DFT results

Calculations on Sr2Pd3O8 (C2/m) with r2SCAN shifted to the HSE06 gap yield a calculated absorption onset energy minus bandgap of 0.19 eV, a direct-transition absorption onset at α = 10 × 10⁴ cm⁻¹ of 3.18 eV, an absorption coefficient at 589 nm from direct transitions of 0.00 per μm and an ideal PCE at 0.5 μm absorber thickness (direct transitions only) of 7.2 %.
Calculations on K3ScCr2S6 (#12) with r²SCAN yield a m_h* (15° from a) of 2.8 m_0, a b-axis hole mass m_h,b of 3.7 m_0 and a m_h* (15° from c*) of 8.3 m_0.
With r²SCAN, we obtain for Sc2HfNb3N6 (#12) a 3d-projected electron count per Sc site in the occupied bands of 1.6, a mean energy of the filled scandium 3d states measured from the Fermi level of -4.64 eV, a 5d-projected electron count per Hf site in the occupied bands of 2.2, a mean energy of the filled hafnium 5d states measured from the Fermi level of -5.26 eV, a 4d-projected electron count per Nb site in the occupied bands of 3.5 and a mean energy of the filled niobium 4d states measured from the Fermi level of -4.05 eV.
Calculations on NbPdPt (#44) with r²SCAN yield a DOS(E_F) of 0.58 per eV per atom.
Calculations on Sc2MgPd4Al (#123) with r²SCAN yield a mean Bader basin volume V_Bader of Sc of 10.2 Å3, a mean Bader basin volume V_Bader of Mg of 5.7 Å3, a mean Bader basin volume V_Bader of Pd of 23.8 Å3 and a mean Bader basin volume V_Bader of Al of 9.8 Å3.
With r²SCAN, we obtain for Ba3Cu2O5 (#71) an electron effective mass m* of 7.30 m_0.
Calculations on Y5Ga2Sn2 (#64) with r²SCAN yield an ε′(633 nm) of -1.7 and an imaginary part of the dielectric function at 633 nm of 12.
Calculations on Re3P4 (C2/m) with r²SCAN yield a 46 component of the elastic stiffness tensor in Voigt notation of 18.8 GPa.